Computed values

Q: What does DFT (PBEsol) give for NbTi₃N₄ in Pm3̄m?
A: The volume per atom is 10 A^3/atom.

Task: estimate the HSEsol result for Ag₃Au₂ in I4/mmm (pressure: 3 GPa).
Answer: volume per atom 17 A^3/atom